Calculated properties

1. BaSnF4 (space group P4/nmm): optB86b-vdW mass density 5.35 g/cm³, decomposition energy (negative if stable) -29 meV atom⁻¹; vs experiment: density 5.15 g/cm³ (tetragonal, X-ray density)
2. LaPt4B (space group P6/mmm): r²SCAN mass density 15.39 g/cm³, E$_{coh}$ 6.36 eV per atom, N(E$_{F}$) 0.28 per eV per atom
3. PbHgF6 (space group R-3): r²SCAN mass density 6.78 g/cm³, decomposition energy (negative if stable) -23 meV atom⁻¹, E$_{coh}$ 2.97 eV per atom
4. BaAu$_{2}$SnS$_{4}$ (space group C222$_{1}$): r²SCAN+rVV10 mass density 6.40 g/cm³, decomposition energy (negative if stable) -12 meV atom⁻¹, E$_{coh}$ 4.09 eV per atom; vs experiment: density 6.418 g/cm³ (X-ray density)
5. Li4PdO4 (space group C2/m), no spin: r²SCAN mass density 3.58 g/cm³, E$_{coh}$ 4.04 eV per atom
6. CaAl2Si2-type BaMg$_{2}$As$_{2}$: r²SCAN+rVV10 mass density 4.17 g/cm³, decomposition energy (negative if stable) -127 meV atom⁻¹, E$_{coh}$ 3.55 eV per atom
7. SrCaAl4 (space group F-43m): r²SCAN mass density 2.92 g/cm³, decomposition energy (negative if stable) 18 meV atom⁻¹, E$_{coh}$ 3.35 eV per atom, N(E$_{F}$) 0.44 per eV per atom
8. Y2SbAs (space group Fd-3m): r²SCAN+rVV10 mass density 5.78 g/cm³, decomposition energy (negative if stable) 21 meV atom⁻¹, E$_{coh}$ 5.23 eV per atom, N(E$_{F}$) 0.10 per eV per atom
9. MnFe$_{3}$Al$_{2}$ (space group Cmmm): PBEsol mass density 6.92 g/cm³, N(E$_{F}$) 1.10 per eV per atom
10. Ta$_{3}$W$_{2}$Al$_{3}$B (space group P6$_{3}$/mcm): PBE mass density 12.20 g/cm³, decomposition energy (negative if stable) 25 meV atom⁻¹, E$_{coh}$ 6.75 eV per atom, N(E$_{F}$) 0.47 per eV per atom
11. Nb$_{2}$VN$_{5}$ (space group Cmcm): r²SCAN mass density 5.28 g/cm³, decomposition energy (negative if stable) 174 meV atom⁻¹, E$_{coh}$ 6.07 eV per atom
12. Mn$_{3}$O$_{2}$(SO$_{4}$)$_{2}$ (space group P-1): r²SCAN mass density 3.62 g/cm³, E$_{coh}$ 4.65 eV per atom